LiCaGa [Pnma] by r²SCAN => density 2.94 g/cc, energy above the lowest-energy combination of other phases 40 meV/atom, E_coh 2.50 eV per atom, total density of states (TDOS) at E_F 0.23 per eV per atom
trifluoramine oxide [P-3m1] by r2SCAN+D4 => density 2.02 g/cc, energy above the lowest-energy combination of other phases -121 meV/atom
ZrCBr [C2/m] by r2SCAN+rVV10 => density 5.40 g/cc, energy above the lowest-energy combination of other phases 130 meV/atom, E_coh 6.15 eV per atom, total density of states (TDOS) at E_F 0.22 per eV per atom
β-bismuth tantalate by r²SCAN => density 9.23 g/cc, energy above the lowest-energy combination of other phases 9 meV/atom, E_coh 6.02 eV per atom [measured: BiTaO4 (phase not stated): density = 9.149 g/cm³ (from XRD lattice parameters)]